DFT results

Within DFT (r2SCAN), TiPtS2Se2 in P3m1 (uniaxially strained by -2% along [1-100]) (remark: doubtful: the gap is so narrow that the bands may be crossed or inverted) is found to have a theoretical bandgap of 0.10 eV. ordered Co2NiAl2.5In0.5 in I4/mmm was studied in PET-OMat-S (machine-learned potential), where its modulus of rigidity (Hill average) equals 66.32 GPa, its polycrystalline Young's modulus (Hill) equals 174.7 GPa, its largest normal-mode wavenumber at the simulation cell's Brillouin-zone center equals 353.6 cm^-1, its formation energy referenced to the P4/mmm phases of Co2NiAl3 and Co2NiIn3 equals 43.31 meV per atom, its Poisson's ratio (Voigt–Reuss–Hill average) equals 0.317 and its polycrystalline longitudinal sound velocity equals 6.068 km/s.